Q: What does r2SCAN+rVV10 give for the reaction Si-N-H* + WF6 → Si-N-WF5* + HF (next cycle's ligand exchange; following N-H* + SiCl4 → N-SiCl3* + HCl and then N-SiCl3* + NH3 → N-SiCl2(NH2)* + HCl and then N-SiCl2(NH2)* + NH3 → N-SiCl(NH2)2* + HCl and then N-SiCl(NH2)2* + NH3 → N-Si(NH2)3* + HCl; the grafted Si is bonded to one NH of the surface) on (0001) surface of β-Si<sub>3</sub>N<sub>4</sub> covered with NH<sub>2</sub> (6.0 nm⁻²) and NH (6.0 nm⁻²) (1.50 nm² cell)?
A: The length of the new W-N bond in the product is 1.98 Å.